formula & space group & case & theory & theoretical band gap [eV] \\
\hline
Ta3Ge4Si2 & C2 & +1.5% shear strain between [010] and [001] & rev-vdW-DF2 & 0.00 \\